Calculated properties

When Ca2La4Pb2ON in I4/mmm is calculated with r²SCAN, the theoretical band gap is 0.00 eV. We ran HSE on B2 Ba2 Mg1 O6 in C2/m, monoclinic (constrained to the Sr2MgB2O6 lattice) and found that its theoretical band gap is 7.01 eV. We ran PBEsol+DMFT on SrRh2Sn2 in Fmmm and found that its theoretical band gap is 0.00 eV. When Au1 Cu1 Zn2 in P4/mmm, tetragonal (constrained to the Pt2AuCu lattice) is calculated with HSE, the theoretical band gap is 0.00 eV. When Be1 S4 Zn3 in I-42m, tetragonal is calculated with MN15, the theoretical band gap is 5.49 eV. We ran HSEsol+SOC on Fe2 Nb1 Sb2 V1 in P-4m2, tetragonal and found that its theoretical band gap is 1.20 eV. We ran HSE on Al1 In1 Pd2 Pt2 Ti2 in P-4m2, tetragonal and found that its theoretical band gap is 0.00 eV. We ran HSE06+D3(BJ) on Hf1 S2 Se2 Sn1 in Cm, monoclinic and found that its theoretical band gap is 0.37 eV.